First-principles data

DFT-PBEsol predicts that SnGeO$_4$ in Cmmm, orthorhombic (-2.4% biaxial strain parallel to (100)) has a directional harmonic mean hole mass ⟨1/m$_h$*⟩⁻¹ of 1.294 m₀, an energy difference ΔE with respect to the unstrained lattice of 21.54 meV/atom and a mean in-plane stress σ$_∥$ (positive = tensile) of -13.75 GPa.
GAM predicts that InGaS$_3$ in P6$_1$, hexagonal (at p = 3 GPa) has a directional harmonic mean hole mass ⟨1/m$_h$*⟩⁻¹ of 1.839 m₀.
mBJ gives TaNb2VO10 in Cm (at 6 GPa) a directional harmonic mean hole mass ⟨1/m$_h$*⟩⁻¹ of 2.060 m₀.
SCAN predicts that K$_3$AlP$_2$ in C2/c, monoclinic (remark: doubtful) has a directional harmonic mean hole mass ⟨1/m$_h$*⟩⁻¹ of 1.981 m₀.
mTASK gives C$_{14}$H$_{20}$MnN$_2$S$_{10}$ in P-1, triclinic a directional harmonic mean hole mass ⟨1/m$_h$*⟩⁻¹ of 1.941 m₀ and a largest on-site spin moment of 4.624 Bohr magnetons.
PBEsol+D3(BJ) gives C$_2$H$_6$Hg in P2$_1$/c, monoclinic (at p = 1.5 GPa) a directional harmonic mean hole mass ⟨1/m$_h$*⟩⁻¹ of 1.408 m₀.
r2SCAN+rVV10 predicts that MoW$_3$Te$_8$ in Imm2, orthorhombic (-2% biaxial strain parallel to (010)) (remark: doubtful) has a directional harmonic mean hole mass ⟨1/m$_h$*⟩⁻¹ of 0.536 m₀.
GLLB-SC gives SnO in Cmce, orthorhombic (at p = 4 GPa) a directional harmonic mean hole mass ⟨1/m$_h$*⟩⁻¹ of 0.851 m₀.